[r2SCAN] IrSb₂ (space group #14), (001) face, thickness t = 6.1 Å: surface energy per unit area = 0.9 J m-2
[HSE06] AgHS (space group Ama2) (remark: doubtful: it relaxed to a cell whose proportions differ from the given one's by over 8%): calculated widest gap in the density of states around E_F = 1.902 eV, calculated gap between the highest occupied and lowest unoccupied levels = 1.902 eV
[PET-MAD-S 1.6 (machine-learned potential)] CaCu₆Y₂ (space group #191), neutral Cuᵢ, 27-atom supercell, elemental reference states: formation energy E_f = 0.6 eV
[HISS] Cu₃Ga₂Y (space group #194), (10-10) face, thickness t = 3.5 Å: calculated electronic band gap = 0.0 eV
[BEEF-vdW] Al₂C₆Mo₂Nb₃Ta (space group #6): calculated electronic band gap = 0.0 eV
[WC] AlBiS₂ (space group #13), (110) face, thickness t = 9.6 Å: VBM depth below vacuum = 5.1 eV
[AM05] stannite Cu₂SiTe₄Zn (space group #121), As_Te, 1-in-16 replacement (remark: doubtful: it includes the strain energy of another functional's geometry): substitution energy = 0.4 eV
[r2SCAN] Ge₃Sn (space group #156): mean density of states in a window of roughly ±0.4 eV centred on E_F = 0.164 states/eV per atom